Calculated properties

tetragonal NbO<sub>6</sub>ScSr<sub>2</sub> (space group P4/mmm) by SevenNet-l3i5+D3(BJ) (machine-learned potential) -> G<sub>VRH</sub> 82.76 GPa, Hill Young's modulus E<sub>H</sub> 210.1 GPa, C11 316.8 GPa, C12 77.96 GPa, C13 72.78 GPa, C33 286.0 GPa
orthorhombic AlGa<sub>3</sub>N<sub>2</sub>P<sub>2</sub> (space group Cmm2) by DFT-PBEsol (remark: doubtful) -> G<sub>VRH</sub> 63.41 GPa, Hill Young's modulus E<sub>H</sub> 161.6 GPa, VRH Poisson's ratio 0.275, Vickers hardness predicted by an empirical model 9.575 GPa, longitudinal sound velocity v<sub>l</sub> (polycrystalline) 6.773 km s⁻¹, shear sound speed (polycrystalline) 3.776 km s⁻¹